First-principles data

Calculations on a (1 0 0)-oriented surface of GaIn4As4Sb in I-4m2 (8.6 Å slab) with r2SCAN+SOC (remark: doubtful: it includes the strain energy of another functional's geometry) yield a specific surface energy of 0.51 J/m2.
Calculations on a selenium substitutional on oxygen (next to 4 Sr) in Ru2Sr2O7 in I4_1/amd (1 in every 28 substituted) with MACE-MPA-0 (machine-learned potential) yield a substitutional energy of 4.26 eV.